film of rhombohedral lanthanum aluminate (11-20) on ferroelectric orthorhombic zirconia(110) by r2SCAN+rVV10 with HSE06 band edges => valence offset (film less substrate) 0.817 eV, conduction offset (film less substrate) 0.560 eV
film of AlGaAs<sub>2</sub>(100) [zincblende (110)] on tetragonal germanium dioxide (110) by r2SCAN+rVV10 => work of separation 0.955 J/m², shortest distance across 1.81 Å, interface dipole -1.30 eV
MnSi on Si(111) by r2SCAN with HSE06 band edges => electron barrier 0.417 eV, hole barrier 0.702 eV [measured: MnSi on Si: Schottky barrier for electrons 0.76 eV (n-type Si)]
AlNiZr (P-62m) by DFT (r2SCAN) => formation energy -0.7 eV/atom
film of CaAgP(10-10) on aluminum arsenide (111)A by r2SCAN+rVV10 => work of separation 1.63 J/m², shortest distance across 2.33 Å
film of tetragonal germanium dioxide (110) on InGaAs<sub>2</sub>(100) [zincblende (110)] by r2SCAN+rVV10 => work of separation 1.31 J/m², shortest distance across 2.16 Å, interface dipole 1.77 eV
NbTi/a-HfO<sub>2</sub> stack by DFT (r2SCAN) (remark: a learned potential made the glass) => work function of the parted electrode 3.70 eV, unrelaxed work of separation 3.88 J/m²
Ti6Zn5In (Immm) by DFT (r2SCAN) (remark: the magnetic order is undecided) => magnetic moment 0.5 μB/atom